Simulation summary

Calculations on one impact of a neutral 50 eV Ar atom on rearranged amorphous SiO₂ with F (0° incidence (along the normal), aimed 0.1 Å from the top Si atom, passing an F 0.8 Å above the top at 0.89 Å and an Si 0.4 Å below the top at 0.10 Å, slab temperature 0 K) with PBEsol on r2SCAN geometries (remark: not checked against measurements; one trajectory, not a mean; a learned potential made the glass) yield a reaction energy for initial slab + free projectile → relaxed slab + outgoing species at rest of 5.80 eV.